Calculated properties

Measurements on undoped TiO2 (rutile, P42/mnm) find a band gap of 3.05 eV (298 K). Calculations on a Ca substitutional on Ti (CaTi) in rutile (titanium(IV) oxide) (1/16 substitution) with HSE06 hybrid DFT yield a computed largest energy gap near the Fermi level of 2.544 eV, a computed energy separation between the highest filled and lowest empty states of 0.316 eV, a net spin magnetic moment per cell of 2 μB and a maximum local spin moment of 0.317 μB.

With DD-r2SCANH, we obtain for phosphorus(V) sulfide [C2/c, No. 15] a computed largest energy gap near the Fermi level of 3.399 eV and a computed energy separation between the highest filled and lowest empty states of 3.399 eV.

With DSH, we obtain for SrAgVO4 [P21/m] a computed largest energy gap near the Fermi level of 5.468 eV and a computed energy separation between the highest filled and lowest empty states of 5.468 eV.

With evGW0@r2SCAN, we obtain for a neutral Se-on-Te antisite in MgZnSeTe [R3m] (28-atom cell) a computed largest energy gap near the Fermi level of 1.965 eV and a computed energy separation between the highest filled and lowest empty states of 1.965 eV.

Calculations on a neutral Ta monovacancy (VTa) in LiTaIrAl [F-43m, No. 216] (32-site supercell) with r2SCAN meta-GGA yield a computed largest energy gap near the Fermi level of 0.552 eV and a computed energy separation between the highest filled and lowest empty states of 0.000 eV.

Calculations on a neutral Hf monovacancy (VHf) in Hf2Pt2InBi [I-42d, No. 122] (24-site supercell) with r2SCAN meta-GGA yield a computed largest energy gap near the Fermi level of 0.775 eV and a computed energy separation between the highest filled and lowest empty states of 0.000 eV.

With HSE06 hybrid DFT, we obtain for a Sr substitutional on Rb (SrRb) (12-fold site) in Rb3CrH6 [Fm-3m, No. 225] (1/12 substitution) (remark: doubtful: the k-mesh, or the interpolation on it, may be too coarse) a computed largest energy gap near the Fermi level of 3.864 eV.

Calculations on O substituting for N in NH4At [P-43m] (1 in 8) with HSE06 hybrid DFT (remark: doubtful: the moment doesn't fit the electron count, so bands are partly filled on this k-mesh) yield a computed largest energy gap near the Fermi level of 2.586 eV, a computed energy separation between the highest filled and lowest empty states of 0.000 eV, a net spin magnetic moment per cell of 0.750 μB and a maximum local spin moment of 0.045 μB.

With r2SCAN meta-GGA, we obtain for a F substitutional on N (FN) (site 4 of 8) in ZnN6 [C2, No. 5] (with 8.33% fluorine) a computed largest energy gap near the Fermi level of 1.646 eV and a computed energy separation between the highest filled and lowest empty states of 1.646 eV.

With r2SCAN meta-GGA, we obtain for a Gd substitutional on In (GdIn) in cadmium indium oxide [I41/amd, No. 141] (1/8 substitution) a computed largest energy gap near the Fermi level of 1.476 eV and a computed energy separation between the highest filled and lowest empty states of 1.476 eV.

With mBEEF, we obtain for a neutral Sc monovacancy (VSc) (site 2 of 3) in Y2Sc3InN6 [C2, No. 5] (36-site supercell) (remark: doubtful: the moment doesn't fit the electron count, so bands are partly filled on this k-mesh) a computed largest energy gap near the Fermi level of 1.276 eV and a computed energy separation between the highest filled and lowest empty states of 0.000 eV.

With r2SCAN+D3(BJ)-ATM, we obtain for a neutral Cu monovacancy (VCu) (9-fold site) in Cu2HfSe3 [P21/m, No. 11] (24-site supercell) a computed largest energy gap near the Fermi level of 0.817 eV and a computed energy separation between the highest filled and lowest empty states of 0.000 eV.

Calculations on a Te substitutional on Se (TeSe) (site 3 of 6) in HfPt4S4Se6 [Cm, No. 8] (1/12 substitution) with HSE06+D3(BJ) yield a computed largest energy gap near the Fermi level of 0.649 eV and a computed energy separation between the highest filled and lowest empty states of 0.649 eV.

With DD-RSH-CAM, we obtain for ScZnRhO4 [Imma, No. 74] a computed largest energy gap near the Fermi level of 4.062 eV and a computed energy separation between the highest filled and lowest empty states of 4.062 eV.

Calculations on Hg3Zn5S8 [Pm, No. 6] with DD-RSH-CAM yield a computed largest energy gap near the Fermi level of 2.253 eV and a computed energy separation between the highest filled and lowest empty states of 2.253 eV.

Calculations on a neutral Zn antisite on the Te site (ZnTe) in Cd2ZnS2Te [Cm, No. 8] (36-site supercell) with r2SCAN0 yield a computed largest energy gap near the Fermi level of 2.000 eV and a computed energy separation between the highest filled and lowest empty states of 2.000 eV.